Compound & System & Functional & Remark & Oxygen-17 quadrupolar coupling C_Q [MHz] & Quadrupole asymmetry parameter η \\
\hline
amorphous InGaZnO4 & O atom (neighbours Ga at 1.84 Å (which has 4 O), Ga at 1.88 Å (4 O), In at 2.29 Å (6 O), Zn at 2.39 Å (5 O); 3.27 Å from the defect) at interstitial H (charge -1; as H on metal; nearest metals Ga at 1.5 Å, Zn at 2.3 Å, Ga at 2.5 Å, Ga at 2.9 Å and Zn at 3.0 Å) & LAK on r²SCAN geometries & such values missed their lab check; a learned potential made the glass; the structure isn't a minimum in HSE06; usually not the lowest form at this charge; the sign means little, as η is near 1 & -3.36 & 0.89 \\